DFT results

- SbSI in Pnma, +1.5% shear strain between [010] and [100]: r2SCAN+rVV10 (remark: doubtful: differences from other cells or methods may come from unequal k-meshes, smearings or other settings) mean electron effective mass 0.33 m_e
- ordered Ga₀.₅Al₀.₅As in Cm, No. 8: revPBE+D3 mean electron effective mass 0.09 m_e
- Hg2Mg3S4Se in R3m: PW91 mean electron effective mass 0.11 m_e
- ordered ZnS₀.₅Se₀.₅ in R3m, No. 160: r²SCAN mean electron effective mass 0.17 m_e
- ordered Li₀.₈Na₀.₂F in I4/mmm, No. 139, +2.25% shear strain between [001] and [100]: PBE+D4 mean electron effective mass 0.84 m_e
- PZT 50/50 in P4mm, No. 99, +2.4% biaxial strain in the (110) plane: AM05 (remark: doubtful) mean electron effective mass 0.73 m_e
- ScInGa2O6 in P-3m1: PBEsol mean electron effective mass 0.29 m_e
- Sr2TiPbO6 in P4/mmm: revPBE mean electron effective mass 0.27 m_e
- GeSi₂O₆ in C222, No. 21, +1% uniaxial strain along [100], other dimensions held: GLLB-SC mean electron effective mass 0.59 m_e
- ScGe2SbTe5 in P3m1: rev-vdW-DF2 (remark: doubtful) mean electron effective mass 0.26 m_e
- lithium thiophosphate in I-42m, No. 121: PBE mean electron effective mass 1.15 m_e
- Ag₂TaNbO₆ in R3, No. 146, +2.4% biaxial strain in the (0001) plane: TPSS (remark: doubtful) mean electron effective mass 0.71 m_e
- Mg₂PbZrO₆ in Fm-3m, No. 225: PBE mean electron effective mass 0.23 m_e
- Y₃CCl₅ in P-62m, No. 189: PBE mean electron effective mass 0.45 m_e
- h-boron nitride in P6₃/mmc, No. 194: LDA mean electron effective mass 0.50 m_e
- ordered GaP₀.₂As₀.₈ in I-4m2, No. 119: PBE mean electron effective mass 0.03 m_e